DFT results

- non-centrosymmetric orthorhombic Pca21 Hf₀.₅Zr₀.₅O₂ with Se on 1.56% of the anion positions, fully relaxed, one Hf₁₆Zr₁₆O₆₃Se special quasirandom structure (SQS), single-domain, x_1 along the long axis and x_3 along P, with P referenced to fluorite: r2SCAN+rVV10 (remark: not checked against measurements) elastic constant C11 386 GPa, elastic constant C22 390 GPa, elastic constant C33 376 GPa, elastic constant C23 130 GPa, elastic constant C13 115 GPa, elastic constant C12 151 GPa
- Cl on O's site in amorphous In-Ga-Zn oxide (In:Ga:Zn = 1:4:1), charge +1, as a chloride ion, with Cl bonded to Ga at 2.26 Å, Ga at 2.31 Å, Zn at 2.64 Å, Ga at 2.66 Å: r2SCAN meta-GGA (remark: a learned potential made the glass) highest harmonic wavenumber of the defect's atoms, with the host held 321 cm-1, Bader charge of that Cl -0.62 e
- gas-phase oxidative addition Ru(chd)(CO)2 + H2S → RuH(chd)(SH)(CO)2, chd: 1,3-cyclohexadiene: r2SCAN-D4//ωB97X-D3(BJ) (remark: the same calculation in ωB97M-V missed its lab check on transition metals' reaction enthalpies; a species has a lower, rearranged form; the path may end in a higher isomer of the product) reaction enthalpy at 298 K -74.1 kJ/mol
- wurtzite InN [P6₃mc], C_In, charge state +1, off-center C, free-carrier scattering neglected, defect concentration 1×10²⁰ cm⁻³, directionally averaged: r2SCAN + T-matrix and Boltzmann transport (remark: this method missed its lab check on dopants that give free carriers; the defect's scattering is probably a little low) lattice thermal conductivity at 300 K (with only the defect's force-constant change) 25.3 W/(m K)
- monoclinic ZrO₂ [P2₁/c], v_O-Y_Zr complex, minimum-energy configuration at every charge state: HSE06 hybrid DFT (remark: not checked against measurements) lowest principal value of the elastic dipole (positive if it expands the crystal) (charge -1, Fermi level at the valence band top) 2.8 eV, middle principal value of the elastic dipole (positive if it expands the crystal) (charge -1, Fermi level at the valence band top) 5.0 eV, highest principal value of the elastic dipole (positive if it expands the crystal) (charge -1, Fermi level at the valence band top) 9.0 eV
- initially clean Mo(110) with 4.8 N atoms added per nm², recoil ejection of Mo from the surface, Mo pushed directly away from the surface along its normal, 10 Mo-Mo and 2 Mo-N bonds holding it, 0.94 Å beneath the uppermost atom, 0.84 nm² cell at 0 K: r2SCAN meta-GGA (remark: this method missed its lab check on differences between elements' cohesive energies) frozen-atom removal energy (to take neutral Mo far away with every atom frozen) 8.57 eV
- amorphous indium zinc oxide with an atomic In:Zn ratio of 2:1, O atom (neighbours In at 2.10 Å (which has 5 O), In at 2.12 Å (4 O), Zn at 2.18 Å (4 O), In at 2.27 Å (5 O); 2.89 Å from the defect) at an O vacancy (charge 0; the missing O was bonded to 3 In and 1 Zn; nearest metals In at 1.2 Å, In at 2.2 Å, In at 2.4 Å, Zn at 2.6 Å and In at 3.6 Å), 1 eV broadening applied, energy calibrant: measured ZnO peak: r2SCAN with a full core hole (remark: not checked against measurements; a learned potential made the glass; it may ionize in a larger cell) peak cross-section of the O K-edge absorption (1st of 3 peaks) 1.07 Mb, peak cross-section of the O K-edge absorption (2nd of 3 peaks) 0.66 Mb, peak cross-section of the O K-edge absorption (3rd of 3 peaks) 0.35 Mb
- intermetallic RhAl [Pm-3m], Iᵢ diffusion, highest-energy transition state of 3D migration, I with 3 Al and 6 Rh neighbors, host Al off-site: r2SCAN meta-GGA shortest I-Al distance 2.29 Å, shortest I-Rh distance 2.35 Å, distance of I from the nearest ideal Al site (a vacated one) 1.09 Å, length of I's hop 1.68 Å